r2SCAN+rVV10 predicts that hexagonal Hf₅Si₃(0001) deposited on cubic AgBr(111) (remark: this method failed a lab check: work of separation) has a work of separation of 2.60 J/m².

r2SCAN+rVV10 gives hexagonal MoN(112̄0) deposited on monoclinic AlGa₃N₄(010) [wurtzite (11-20)] (remark: this method failed a lab check: work of separation) a work of separation of 2.67 J/m².